First-principles data

According to PET-MAD-S 1.6 (machine-learned potential), CdMgC₂S₆ (space group R3̄) (+1% biaxial strain parallel to (0001)) has an average volume per atom of 19.5 Å³ per atom. According to r2SCAN, the lithium thallium selenide Li₂TlSe₂ (space group I4/mmm) has an average volume per atom of 22.1 Å³ per atom.